DFT results

crystal; space group; theory; result
Li6MnV3(PO4)6; P1; r²SCAN+U; "spin splitting between the valence band edges 1.76 eV; opposite-spin conduction band edge above the CBM 0.99 eV"
GdY3O6 (gadolinium yttrium oxide); C2; r2SCAN; "K/μ 2.30; speed of longitudinal sound waves 6.38 km/s; transverse sound velocity 3.35 km/s; vm 3.75 km/s; Debye temperature 451 K; amorphous limit of the lattice thermal conductivity 1.2 W/m·K"